DFT results

Within DFT (PBEsol), La2TiO5 (Pnma, No. 62) (+2% biaxial strain in the (001) plane) is found to have a hole effective mass (harmonic mean over directions) of 2.567 mₑ, a ΔE vs. the undeformed cell of 6.192 meV atom⁻¹ and an average in-plane stress (σxx + σyy)/2 (tensile > 0) of 3.311 GPa.
Sr2OCl2 (Cmmm) (on the lattice of Ba2OCl2) was studied in DFT (PBEsol) (remark: doubtful), where its hole effective mass (harmonic mean over directions) equals 2.318 mₑ.